With rev-vdW-DF2, we obtain for Ta2VS6 [P-31m] a magnetic moment of 0.2 μ_B/atom.
Calculations on orthorhombic Ru<sub>3</sub>Rh<sub>4</sub>Co [Amm2] with r²SCAN yield a magnetic moment of 0.4 μ_B/atom.
Calculations on tetragonal HfFeCoSi [P4<sub>2</sub>22] with GGA-PBEsol yield a magnetic moment of 0.2 μ_B/atom.
Calculations on trigonal BaScCoO<sub>6</sub> [P312] (lattice parameters set to BaScIrO<sub>6</sub> values) with LDA yield a magnetic moment of 0.4 μ_B/atom.